| Crystal | System | Method | Remark | Result |
|---|---|---|---|---|
| gas-phase reaction CH3CHCHCCH → CH3CHCCCH + H | - | optB88-vdW//PBE0-D3(BJ) | not checked against measurements | ΔH_rxn at 298 K 397.2 kJ mol⁻¹ |
| the gas-phase reaction Hf(N(CH3)2)4 + SiH(NH2)3 → HfH(N(CH3)2)3 + Si(NH2)3(N(CH3)2) | second reactant: a molecular model of a hydride on nitride; surface modeled: silicon nitride | ωB97M-V//ωB97X-D3(BJ) | not checked against measurements | heat of reaction ΔH at 298 K 19.9 kJ mol⁻¹; Gibbs free energy of reaction at 100 °C and 1 bar 25.3 kJ mol⁻¹; Gibbs free energy of reaction at 200 °C and 1 bar 25.8 kJ mol⁻¹; Gibbs free energy of reaction at 300 °C and 1 bar 26.1 kJ mol⁻¹; Gibbs free energy of reaction at 400 °C and 1 bar 26.3 kJ mol⁻¹ |
| the gas-phase reaction AlH3 → AlH2 + H | - | ωB97M-V//PBE0-D3(BJ) | not checked against measurements | ΔH_rxn at 298 K 359.7 kJ mol⁻¹ |
| gas-phase reaction MoH2Cp2 + SiCl(OSiH3)3 → MoH2CpCl + Si(OSiH3)3(cyclo[CHCHCHCHCH]) | second reactant: a molecular model of a chloride; surface modeled: silica | r2SCAN-D4//ωB97X-D3(BJ) | not checked against measurements | heat of reaction ΔH at 298 K 184.2 kJ mol⁻¹ |
| gas-phase reaction RhF3 → RhF2 + F | - | r2SCAN+rVV10//PBE0-D3(BJ) | not checked against measurements | ΔH_rxn at 298 K 305.3 kJ mol⁻¹ |
| gas-phase reaction Y(NMe2)3 → YH(NMe2)2 + MeN=CH2 | - | r2SCAN-D4//PBE0-D3(BJ) | not checked against measurements | heat of reaction at 298 K (ΔH, negative if exothermic) 191.9 kJ mol⁻¹ |
| gas-phase reaction Pd(acac)2 + NH3 → Pd(NH2)(acac) + Hacac | acac: acetylacetonato | r2SCAN-D4//PBE0-D3(BJ) | not checked against measurements | heat of reaction at 298 K (ΔH, negative if exothermic) 171.9 kJ mol⁻¹ |
| gas-phase ligand exchange WH2Cp2 + Al(CH3)2Cl → WHCp2Cl + AlH(CH3)2 | - | PW6B95-D3(BJ)//ωB97X-D3(BJ) | not checked against measurements | heat of reaction ΔH at 298 K 102.9 kJ mol⁻¹ |
| gas-phase reaction SnMe3(nBu) → SnHMe3 + C4H8 | C4H8: 1-butene | PBE0-D3(BJ) | not checked against measurements | heat of reaction at 298 K (ΔH, negative if exothermic) 108.7 kJ mol⁻¹; molar reaction entropy Δ_rS_m at 298 K and 1 bar 158 J/(mol K) |
| gas-phase oxidative addition Ru(PhEt) + SiH2Cl2 → RuH(SiHCl2)(PhEt) | PhEt: ethylbenzene | PW6B95-D3(BJ)//ωB97X-D3(BJ) (ωB97X-V for some structures) | the same calculation in ωB97M-V missed its lab check on transition metals' reaction enthalpies | heat of reaction ΔH at 298 K -252.6 kJ mol⁻¹ |
| gas-phase reaction Ta(CH3)3Cl2 → Ta(CH3)2Cl2 + CH3 | - | ωB97M(2)//PBE0-D3(BJ) | not checked against measurements | ΔH_rxn at 298 K 254.0 kJ mol⁻¹ |
| gas-phase reaction W(CH3)6 → W(CH2)(CH3)4 + CH4 | - | rev-vdW-DF2//PBE0-D3(BJ) | not checked against measurements; a species has a lower, rearranged form | ΔH_rxn at 298 K -11.9 kJ mol⁻¹ |